First-principles data

Crystal, Method, Remark, Result
Bi2Se3(0001) on a CuSbS2(001) substrate, r²SCAN+rVV10, -, W_sep 0.37 J m⁻²; shortest nearest-neighbor distance across the interface 3.31 Å; interface dipole 0.65 eV
TiPt8 on top of ZnTe(001), r²SCAN with HSE06 band edges, this method failed its lab check, n-type Schottky barrier 1.47 eV; p-type Schottky barrier 0.49 eV
SrMg2Bi2(10-11) on Zr3GeO8(103), r²SCAN+rVV10 with HSE06 band edges, -, VBO (SrMg2Bi2 relative to Zr3GeO8) 4.04 eV; CBO (SrMg2Bi2 relative to Zr3GeO8) -1.11 eV
amorphous Al1O1.09N0.27 on monolayer WSe2, dielectric-dependent PBE0, a learned potential made the glass; this method failed its lab check, theoretical gate dielectric bandgap 5.926 eV
crystalline Nb3Ru on amorphous HfO2 with 4.5 O/nm² between them, r²SCAN, a learned potential made the glass, vacuum work function of the separated metal slab 4.970 eV; unrelaxed W_ad 3.239 J m⁻²
"crystalline Ru3Mo/amorphous Al2O3 interface, with 2 O/nm² at the interface", r²SCAN with HSE06 band edges, a learned potential made the glass; doubtful, p-type Schottky barrier 3.895 eV
InGaP2(001) [zincblende (100)] with a Nb3Te4(10-10) overlayer, r²SCAN+rVV10 with HSE06 band edges, this method failed a lab check: a barrier's change between two metals on one substrate, n-type Schottky barrier 1.20 eV; p-type Schottky barrier 0.58 eV
monolayer SnS/Pt3Sn(111) interface, r²SCAN+rVV10, the sheet didn't stay whole, work per unit area to rigidly separate the interface 1.846 J m⁻²; height of the monolayer above the substrate surface 2.455 Å; contact work function 5.211 eV; change in E_vac after adding the 2D layer -0.978 eV
Ru3Bi/amorphous HfO2 interface, r²SCAN with HSE06 band edges, a learned potential made the glass; doubtful, p-type Schottky barrier 3.577 eV
SrHfO3(010) on a PbBrF(001) substrate, r²SCAN+rVV10, -, W_sep 0.52 J m⁻²; shortest nearest-neighbor distance across the interface 2.96 Å; interface dipole 0.68 eV
crystalline MoTaC2/amorphous ZrO2 interface, r²SCAN, a learned potential made the glass, vacuum work function of the separated metal slab 3.890 eV; unrelaxed W_ad 1.756 J m⁻²
Ti2C(100) on a Sb2Se3(100) substrate, r²SCAN+rVV10, this method failed a lab check: work of separation, W_sep 2.10 J m⁻²